{"formula": "CH₃N on the Al/Rh-terminated (110) surface of RhAl", "xc": "rev-vdW-DF2", "d_min(N–Al), adsorbate N to surface Al [Å]": 1.90, "d_min(N–Rh), adsorbate N to surface Rh [Å]": 2.26, "length of the C–H bond in the adsorbed state [Å]": 1.10, "length of the C–N bond in the adsorbed state [Å]": 1.47}
{"formula": "NMe3 adsorbed on bare NiAl(110)", "case": "coverage 1.08 per nm², intact", "xc": "r2SCAN+rVV10", "d_min(N_ads-Al_surf) [Å]": 2.19, "largest change in d(C–N) from the free to the adsorbed molecule [Å]": 0.028, "largest change in d(C–H) from the free to the adsorbed molecule [Å]": -0.010}
{"formula": "CH₃NH on the Al-terminated (001) surface of θ-phase CuAl₂", "xc": "rev-vdW-DF2", "d_min(N–Al), adsorbate N to surface Al [Å]": 1.99, "length of the C–H bond in the adsorbed state [Å]": 1.10, "length of the C–N bond in the adsorbed state [Å]": 1.49, "length of the N–H bond in the adsorbed state [Å]": 1.03}
{"formula": "NH3 adsorbed on amorphous Al2O3 with 7.2 F per nm²", "case": "coverage 0.90 per nm², intact", "xc": "r2SCAN+rVV10", "remark": "one small patch, and a learned potential made the glass; the surface is metastable, as it has a lower form; a bond of the surface opens", "d_min(N_ads-Al_surf) [Å]": 2.00, "largest change in d(N–H) from the free to the adsorbed molecule [Å]": 0.011}